First-principles data

Compound; Case; Method; Remark; Result
amorphous SiO2 with 4.1 OH/nm²; "tetrakis(dimethylamido)hafnium adsorbed on a full inhibitor layer of (3-aminopropyl)triethoxysilane (bound by APTES + H* → SiC7H18NO2* + C2H6O; 1.4 per nm²), in-plane cell area 1.45 nm²"; transition-state theory on r2SCAN+rVV10; "not checked against measurements; one patch of a glass that a learned potential made; the slab has a lower form; with estimated vibrations"; "k_B T² d ln k_des/dT for molecular desorption at 250 °C 0.63 eV; log10 of the pre-exponential factor for molecular desorption in s⁻¹ at 250 °C 19.1; log10(k_des/s⁻¹) for molecular desorption at 150 °C 11.5; log10(k_des/s⁻¹) for molecular desorption at 250 °C 13.0"
amorphous Si3N4 with 4.3 NH2 and 4.3 NH per nm²; "Mo(CO)6 adsorbed on a full inhibitor layer of benzotriazole (bound by benzotriazole + NH2* → C6H4N3* + NH3; 3.4 per nm²), 1.16 nm² cell"; transition-state theory on r2SCAN+rVV10; "not checked against measurements; one patch of a glass that a learned potential made; the slab has a lower form; with estimated vibrations"; "k_B T² d ln k_des/dT for molecular desorption at 250 °C 0.53 eV; log10 of the pre-exponential factor for molecular desorption in s⁻¹ at 250 °C 16.4; log10(k_des/s⁻¹) for molecular desorption at 150 °C 10.1; log10(k_des/s⁻¹) for molecular desorption at 250 °C 11.3; log10(k_des/s⁻¹) for molecular desorption at 350 °C 12.1"
bare (110) face of tungsten; "(cyclopentadienyl)tris(dimethylamido)hafnium adsorbed on a full inhibitor layer of pyridine (bound by pyridine → C5H4N* + ½ H2; 4.7 per nm²), less one molecule per cell,, in-plane cell area 1.48 nm²"; transition-state theory on optB88-vdW//r2SCAN+rVV10; "not checked against measurements; with estimated vibrations"; "k_B T² d ln k_des/dT for molecular desorption at 250 °C 1.02 eV; log10(k_des/s⁻¹) for molecular desorption at 150 °C 6.9; log10(k_des/s⁻¹) for molecular desorption at 250 °C 9.3; log10(k_des/s⁻¹) for molecular desorption at 350 °C 10.8"
bare (0001) face of ruthenium; "bis(ethylcyclopentadienyl)ruthenium adsorbed on a full inhibitor layer of hexamethyldisilazane (bound by SiMe3(NHSiMe3) → Si2C6H18N* + ½ H2; 1.9 per nm²), in-plane cell area 1.57 nm²"; transition-state theory on r2SCAN+rVV10; "not checked against measurements; with estimated vibrations"; "k_B T² d ln k_des/dT for molecular desorption at 250 °C 0.60 eV; log10 of the pre-exponential factor for molecular desorption in s⁻¹ at 250 °C 18.2; log10(k_des/s⁻¹) for molecular desorption at 150 °C 11.1; log10(k_des/s⁻¹) for molecular desorption at 250 °C 12.4"